DFT results

ordered Hf0.5Zr0.5O2 (Pc), Ga-N pair (Ga(Hf)–N(O)), atomically ordered alloy, global-minimum geometry for each charge state q / DD-r2SCAN (remark: its two charges lie on unlike sites or axes; not checked against measurements) / transition level above valence band (+1/-2) 2.71 eV / pressure coefficient of the transition level's height above the valence band (+1/-2) -1 meV/GPa / pressure coefficient of the transition level's depth below the conduction band (+1/-2) 14 meV/GPa
monoclinic hafnium dioxide (P2_1/c), Ti-H pair (Ti(Hf)–H(i)), μ_tot(q = 0) = 1 μB, μ_tot(q = -1) = 0 μB, q = 0 in a metastable atomic configuration / HISS (remark: one charge is never the lowest (negative U); this method missed its lab check) / transition level above valence band (0/-1) 5.36 eV / transition level below conduction band (0/-1) 1.22 eV
magnesium aluminum oxide spinel (Fd-3m), W on the Al site / DD-RSH-CAM (remark: spin-orbit coupling matters here, and is left out; less sure for a partly filled d or f shell; the host's gap may be too wide) / transition level above valence band (0/-1) 8.30 eV / transition level below conduction band (0/-1) 0.94 eV
ordered Ga0.5Al0.5Sb (P-4m2), Hf on the Al site, atomically ordered alloy / DFT-HSE06 (remark: spin-orbit coupling matters here, and is left out; less sure for a partly filled d or f shell; this method missed its lab check) / transition level above valence band (+1/0) 0.79 eV / transition level below conduction band (+1/0) 0.30 eV